Computed values

| crystal | system | theory | remark | Bader atomic charge q(Hf) in the electronic ground state [e] | final-state Bader charge of Hf, including the core-hole charge [e] |
|---|---|---|---|---|---|
| amino-functionalized (001) facet of monoclinic-phase HfO₂, carrying 3.8 NH₂ bridges and 3.8 OH bridges per nm² | surface Hf atom (bonded to 6 O, and to F of the adsorbate; 1.6 Å below the adsorbate-free surface's top heavy atom) beside reacted HF (split into F (on Hf) and H (on N)), θ = 0.95 nm⁻² | r²SCAN on r²SCAN+rVV10 geometries | the surface is metastable, as it has a lower form; other products may be lower | 2.66 | 2.81 |